{"formula": "1T-PtSe2", "sg": "P-3m1", "xc": "PBE+D3(BJ)", "D(E) averaged from about 0.2 eV below to about 0.2 eV above EF [states/eV per atom]": 0.246, "average band velocity magnitude at EF [10⁵ m/s]": 4.807}
{"formula": "Mg2ZnO3", "sg": "Immm", "case": "(001) surface, 9.1 Å film", "xc": "PW91", "computed VBM–CBM gap [eV]": 1.38}